Simulation summary

According to r2SCAN, substitutional lead on the bismuth site (site 3 of 3) in BiTeO4 in P1, no. 1 (1/8 substitution) has a calculated gap between filled and empty levels of 0.020 eV.
At the GW (G₀W₀@HSE06) level, Ag substituting for Cu in stannite Cu2CdSnS4 in I-42m (1 in 8) shows a calculated gap between filled and empty levels of 0.732 eV.
According to HSE06, a neutral native arsenic interstitial in Ga6NP2As3 in C2, no. 5 (36-site supercell) has a calculated gap between filled and empty levels of 0.000 eV and a largest spin moment on one atom of 0.190 μB.
According to GW (G₀W₀@r2SCAN), a neutral O vacancy (site 2 of 5) in CrPO5 in Cc (28-atom cell) has a calculated gap between filled and empty levels of 1.671 eV.
According to LDA, a neutral yttrium vacancy (site 3 of 3) in Y8S7 in I4/mmm, no. 139 (30-site supercell) has a calculated gap between filled and empty levels of 0.000 eV.
At the GAM level, substitutional sulfur on the phosphorus site in InGa3PAs3 in P3m1, no. 156 (1/4 substitution) shows a calculated gap between filled and empty levels of 0.000 eV.
According to HSE06, substitutional zinc on the niobium site in ferroelectric lithium niobate (1/8 substitution) has a calculated gap between filled and empty levels of 2.192 eV, a net spin moment of the cell of 3 μB and a largest spin moment on one atom of 0.733 μB.
According to WC, CuF3 in R-3c has a calculated gap between filled and empty levels of 0.000 eV.
At the RS-DDH level, a neutral native nitrogen interstitial in Sc2GaAl2N5 in Imm2, no. 44 (50-site supercell) shows a calculated gap between filled and empty levels of 2.168 eV, a net spin moment of the cell of 1 μB and a largest spin moment on one atom of 0.209 μB.
According to HSE06+D3(BJ), substitutional bromine on the tellurium site (next to 1 Pt and 2 Sn) in SnPtS2Te2 in Pm, no. 6 (1/8 substitution) has a calculated gap between filled and empty levels of 0.000 eV and a calculated widest gap near the Fermi level of 0.548 eV.
At the MS0 level, Ag4Zn2Sn2S2Te5I in P1 (close pair) shows a calculated gap between filled and empty levels of 0.118 eV.
At the PBEsol level, Sn4Ge3Si9 in Pm, no. 6 shows a calculated gap between filled and empty levels of 0.000 eV.
At the HSE06 level, In2GaAsSb2 in I-4m2, no. 119 shows a calculated gap between filled and empty levels of 0.141 eV.
At the HSE06 level, a neutral hydrogen vacancy in a sheet of LiH2N (48-site supercell) shows a calculated gap between filled and empty levels of 2.574 eV and a net spin moment of the cell of 1 μB.
At the HSE06 level, substitutional tin on the antimony site (next to 1 Al and 3 In) in InAlAsSb in R3m, no. 160 (1/8 substitution) shows a calculated gap between filled and empty levels of 0.000 eV.
At the r2SCAN+rVV10 level, Sr2CoReO6 in P21/c, no. 14 (remark: not the ground state) shows a calculated gap between filled and empty levels of 0.000 eV.
According to HSE06, Er substituting for La in hexagonal La2O3 in P-3m1 (1 in 18) has a calculated gap between filled and empty levels of 5.305 eV, a net spin moment of the cell of 3 μB and a largest spin moment on one atom of 2.973 μB.
According to PBEsol, substitutional phosphorus on the silicon site in Ge7Si in P1, no. 1 (1/4 substitution) has a calculated gap between filled and empty levels of 0.000 eV.
At the HSE06 level, substitutional carbon on the arsenic site (site 1 of 3) in Nb2AsP in C2, no. 5 (12.5% C doping) shows a calculated gap between filled and empty levels of 0.000 eV.
At the HSE06 level, substitutional lithium on the manganese site (next to 4 Co and 4 Mn) in Mn2CoAl in F-43m, no. 216 (1/16 substitution) shows a calculated gap between filled and empty levels of 0.000 eV, a net spin moment of the cell of 64 μB and a largest spin moment on one atom of 3.782 μB.
At the HSE06 level, a neutral N interstitial in NaBa4B3N6 in Im-3m (28-atom cell) shows a calculated gap between filled and empty levels of 2.038 eV, a net spin moment of the cell of 1 μB and a largest spin moment on one atom of 0.290 μB.
According to PBEsol, substitutional sodium on the strontium site in SrCaGe in P31m, no. 157 (1/9 substitution) has a calculated gap between filled and empty levels of 0.000 eV.
According to DSH, substitutional chlorine on the sulfur site (next to 3 Mg and 1 Zn) in MgZn2S3 in P63mc, no. 186 (16.7% Cl doping) has a calculated gap between filled and empty levels of 0.000 eV.
According to LDA, substitutional indium on the gallium site (site 1 of 5) in Ga5AlAs4Sb2 in P3m1, no. 156 (1/20 substitution) has a calculated gap between filled and empty levels of 0.000 eV.